Computed values

compound; system; theory; remark; minimum energy thermochemically required for the reaction at 0 K [eV]
gas-phase dissociative electron attachment e⁻ + InMe2(OH2) → InMe2⁻ + H2O; -; r²SCAN-D4//ωB97X-D3(BJ); not checked against measurements; -0.84
dissociative electron attachment to gas-phase MoOBr₃ yielding MoOBr₂⁻ + Br; -; ωB97M-V//ωB97X-D3(BJ); not checked against measurements; 0.23
the gas-phase ion-pair formation e⁻ + AsH2Br → AsH2⁺ + Br⁻ + e⁻; -; ωB97M-V//ωB97X-D3(BJ); not checked against measurements; 8.60
the gas-phase dissociative electron attachment e⁻ + GeH2(thf) → GeH(thf)⁻ (as loosely held pieces) + H; thf: tetrahydrofuran; CCSD(T)//ωB97X-D3(BJ); not checked against measurements; 2.24
dipolar dissociation (DD) of an isolated TiH₃(SH) molecule by electron impact to give SH⁻ and isomerized TiH₃⁺; -; ωB97M-V//ωB97X-D3(BJ); "not checked against measurements; unsure, as CCSD(T) disagrees"; 7.90
the gas-phase dissociative electron attachment e⁻ + WO(OH)2 → WO(OH)⁻ + OH; -; r²SCAN-D4//ωB97X-D3(BJ); "not checked against measurements; a ground state's spin is unsure"; 4.07
electron-induced heterolysis ScCl₂(SH) → ScCl₂⁺ + SH⁻ in the gas phase; -; CCSD(T)//ωB97X-D3(BJ); not checked against measurements; 8.91
the gas-phase dissociative electron attachment e⁻ + BH2(SMe) → BH2⁻ + SMe; -; B2GP-PLYP-D3(BJ)//ωB97X-D3(BJ); "not checked against measurements; a ground state's spin is unsure"; 4.53
the gas-phase dissociative ionization e⁻ + Hf(NMe2)(OMe) → Hf(OMe) + NMe2⁺ + 2 e⁻; -; B2GP-PLYP-D3(BJ)//ωB97X-D3(BJ); "not checked against measurements; a ground state's spin is unsure; the ion is taken intact, though it has a lower isomer"; 12.80
gas-phase dissociative electron attachment e⁻ + GaMe(NMe2)2 → GaMe(NMe2) + NMe2⁻; -; PBE0-D3(BJ)//ωB97X-D3(BJ); not checked against measurements; 2.64
the gas-phase dissociative electron attachment e⁻ + SiHF2Cl → SiF2Cl⁻ + H; -; B2GP-PLYP-D3(BJ)//ωB97X-D3(BJ); not checked against measurements; 1.49
gas-phase dissociative ionization e⁻ + B(NMe2) → B⁺ + NMe2 + 2 e⁻; -; B2GP-PLYP-D3(BJ)//ωB97X-D3(BJ); not checked against measurements; 13.60